| crystal | symmetry | method | result |
|---|---|---|---|
| LaAu3Al3 | Pmmn, orthorhombic | r2SCAN | imaginary part of the dielectric constant due to interband transitions at 3 eV 14; imaginary part of the dielectric constant due to interband transitions at 5 eV 7.3 |
| ZrNiB4 | Pbam | r2SCAN | imaginary part of the dielectric constant due to interband transitions at 0.5 eV 67; imaginary part of the dielectric constant due to interband transitions at 0.75 eV 42; imaginary part of the dielectric constant due to interband transitions at 1 eV 29; imaginary part of the dielectric constant due to interband transitions at 1.25 eV 25; imaginary part of the dielectric constant due to interband transitions at 1.5 eV 20; imaginary part of the dielectric constant due to interband transitions at 2 eV 15 |
| YSc4Ni5 | P4/mmm | r2SCAN | imaginary part of the dielectric constant due to interband transitions at 3 eV 12; imaginary part of the dielectric constant due to interband transitions at 5 eV 11 |
| ScIr4ZnGa2 | P4/mmm, tetragonal | r2SCAN | imaginary part of the dielectric constant due to interband transitions at 3 eV 15; imaginary part of the dielectric constant due to interband transitions at 5 eV 11 |
| VW4Mo4 | Fmmm, orthorhombic | r2SCAN | imaginary part of the dielectric constant due to interband transitions at 3 eV 21; imaginary part of the dielectric constant due to interband transitions at 5 eV 26 |
| TaPt14Cu | P4/mmm, tetragonal | r2SCAN | imaginary part of the dielectric constant due to interband transitions at 0.5 eV 148; imaginary part of the dielectric constant due to interband transitions at 0.75 eV 89; imaginary part of the dielectric constant due to interband transitions at 1 eV 64; imaginary part of the dielectric constant due to interband transitions at 1.25 eV 44; imaginary part of the dielectric constant due to interband transitions at 1.5 eV 33; imaginary part of the dielectric constant due to interband transitions at 2 eV 32 |
| Ti3TaMo8 | Immm, orthorhombic | r2SCAN | imaginary part of the dielectric constant due to interband transitions at 3 eV 21; imaginary part of the dielectric constant due to interband transitions at 5 eV 17 |
| Ca4Ag2Ge | R-3m, rhombohedral | r2SCAN | imaginary part of the dielectric constant due to interband transitions at 0.5 eV 34; imaginary part of the dielectric constant due to interband transitions at 0.75 eV 30; imaginary part of the dielectric constant due to interband transitions at 1 eV 26; imaginary part of the dielectric constant due to interband transitions at 1.25 eV 32; imaginary part of the dielectric constant due to interband transitions at 1.5 eV 22; imaginary part of the dielectric constant due to interband transitions at 2 eV 16 |